Calculated properties

Within HSE06-D3(BJ)//r2SCAN+rVV10, the reaction Hf(C2H5)* + F* + C2H6(g) → Hf(C2H5)2* + HF(g) at a top Hf atom (originally bonded to 6 F) on non-crystalline HfOF<sub>2</sub> (lateral cell area of 1.39 nm²) (remark: not checked against measurements; a state may be metastable; one site of one small amorphous model) is found to have a reaction energy of the ligand's uptake of 2.13 eV.
The B<sub>Si</sub>–Va<sub>C</sub> center in 4H-SiC (4H polytype, charge 0, Cs symmetry, local vibrational mode: the highest of 2, mostly of atoms other than the defect's B, in a phonon gap) was studied in HSE06 at r2SCAN's lattice (remark: its lab check passed, but had no case like this), where its harmonic frequency equals 718 cm-1.
Interstitial N in TiC (Fm-3m) (N takes a site of C and pushes that atom out, under 1 bar of N2, if no compound forms) was studied in PBEsol on rescaled r2SCAN geometries (remark: not checked against measurements; the lowest interstitial has a host atom off its site, which may take a high barrier to reach; in the undisturbed crystal it would dissolve less, bind to vacancies much more strongly and perhaps move faster), where its common logarithm of the equilibrium N-to-host atom ratio in solid solution at 100 °C equals -12.8, its common logarithm of the equilibrium N-to-host atom ratio in solid solution at 400 °C equals -8.6 and its common logarithm of the equilibrium N-to-host atom ratio in solid solution at 800 °C equals -6.6.
The Hf<sub>Al</sub>–H<sub>i</sub> center in theta-Al<sub>2</sub>O<sub>3</sub> (charge 0, Cs symmetry, local vibrational mode: the 3rd highest of 3) was studied in PBEsol at r2SCAN's lattice, where its harmonic frequency calculated in the 100-atom host supercell with one k-point equals 1309 cm-1.
Within r2SCAN molecular dynamics, the recoil ejection of SiH from the surface of Si<sub>0.5</sub>Ge<sub>0.5</sub>(100)-2×1:H (one per dimer atom) + O (0.8 per nm²) (kick along the outward normal to the group SiH as a whole, which has 1 Si-Si, 1 Si-Ge and 1 Si-O bonds to the surface and whose Si lies 1.38 Å below the highest atom, 1.22 nm² cell at 0 K, one trajectory after a recoil of 11.85 eV) is found to have a magnetic moment summed over the atomic spheres of the SiH at 74.5 fs of 0.24 Bohr magnetons.
an O vacancy with added 2 H near the interface of amorphous SiO2 on β-Ga2O3(-201) (1.0 Å into the β-Ga2O3 from interface 1) was studied in DFT-HSE06 (remark: one site in one model; includes a wider rearrangement of the stack; its depth differs with its charge; not checked against measurements), where its E<sub>bind</sub>(2 H) referenced to free atoms, positive for binding, q = +2 for both initial and final states equals 5.24 eV and its E<sub>bind</sub>(2 H) referenced to free atoms, positive for binding, q = +1 for both initial and final states equals 5.21 eV.
Within G0W0@ωB97X-D3(BJ)//ωB97X-D3(BJ), gaseous PH(NEtMe)2 (name: bis(ethylmethylamino)phosphine) (remark: not checked against measurements) is found to have a binding energy of occupied level 15, counted from the highest, with levels of like energy grouped of 20.7 eV, a binding energy of occupied level 16, counted from the highest, with levels of like energy grouped of 21.8 eV, a binding energy of occupied level 17, counted from the highest, with levels of like energy grouped of 22.4 eV, a binding energy of occupied level 18, counted from the highest, with levels of like energy grouped of 24.0 eV, a binding energy of occupied level 19, counted from the highest, with levels of like energy grouped of 27.6 eV and a binding energy of occupied level 20, counted from the highest, with levels of like energy grouped of 28.2 eV.
the gas-phase dissociative ionization e⁻ + V(SMe)4 → V(SMe)3 + SMe⁺ (rearranged) + 2 e⁻ was studied in ωB97M-V//ωB97X-D3(BJ) (remark: not checked against measurements; far from the other functionals), where its thermochemical threshold at 0 K equals 10.19 eV.
Within ωB97X-D3(BJ), the gas-phase ligand exchange Rh(hfac)(CO)2 + BH3 → RhH(CO)2 + BH2OC(CF3)(CHC(CF3)(O)) (hfac: hexafluoroacetylacetonate) is found to have a length of the reacting Rh–O bond in the first reactant of 2.05 angstrom, a Rh-O Mayer BO (reacting bond, reactant 1) of 0.74, a Rh partial charge in the first reactant (Hirshfeld scheme) of 0.25 e, a length of the boron–hydrogen bond that reacts in the second reactant of 1.20 angstrom, a Mayer bond order of the reacting B-H bond in the second reactant of 0.98 and a B Hirshfeld charge (reactant 2) of 0.18 e.
single Sc atom on freestanding 1H-MoTe<sub>2</sub> monolayer with one Te vacancy in the top Te layer (at the site where it settles coming from above) was studied in r2SCAN+rVV10 (remark: this method missed its lab check), where its height above the mid-plane of the sheet equals 1.99 angstrom.
The Cr<sub>B</sub> defect in zincblende BN (spin state with total moment 2 μB for defect charge +1 and 3 μB for defect charge 0) was studied in HISS (remark: the carrier changes its orbital on the way; such barriers missed their lab check, and real ones can be far lower), where its classical barrier to hole trapping by the defect in charge state 0, from configuration-coordinate curves equals 2.16 eV and its non-radiative hole-capture barrier by Marcus theory, starting from charge state 0 equals 1.74 eV.
The Ag<sub>Zn</sub>–Va<sub>O</sub> center in B4 ZnO (spin state with total moment 1 μB for defect charge +2 and 0 μB for defect charge +1) was studied in DFT-HSE06 (remark: such values missed their lab check), where its E<sub>rel</sub> (q = +1, from the q = +2 geometry) equals 0.98 eV.